* (001)-oriented B1 CsCl surface, 6.9 Å film: PBE+D3 ionisation energy 5.39 eV [expt.: CsCl (Pm-3m): ionisation energy 7.71 eV (photoelectric threshold)]
* MgZnO2 (Pmc21), (010) surface, 5.7 Å film: revPBE+D3(BJ) ionisation energy 5.96 eV
* Bi2S3 (R-3m), sheet, 3 layers: r²SCAN+D3(BJ) ionisation energy 6.32 eV
* (110)-oriented MgCdSe2 surface (I-42d), 8.5 Å film: PBE0@PBE ionisation energy 7.04 eV
* WSSe (Cm), sheet, 3 layers: LDA (remark: doubtful) ionisation energy 5.27 eV
* (100)-oriented Sc5AlN6 surface (C2/m), 19.9 Å film: PBE ionisation energy 3.37 eV
* HgTe, (110) film, about 7 Å thick: PBEsol+D3(BJ) ionisation energy 5.01 eV
* Bi3SbS3Te3, neutral S vacancy (next to 4 Bi and 2 Sb) in a sheet, 20-atom cell: PBEsol (remark: doubtful) ionisation energy 5.04 eV
* (010)-oriented SnGeS2 surface (Cm), 3.9 Å film: HSE06@PBE ionisation energy 5.34 eV
* Bi2Sb2SeS3Te2, neutral S vacancy (site 1 of 3) in a sheet, 20-atom cell: WC (remark: doubtful) ionisation energy 5.00 eV
* skippenite (Bi2Se2Te) (R-3m), sheet, 2 layers: r²SCAN+D3(BJ) ionisation energy 5.82 eV
* (010)-oriented HfTiO4 surface (P21212), 10.2 Å film: HSEsol ionisation energy 7.89 eV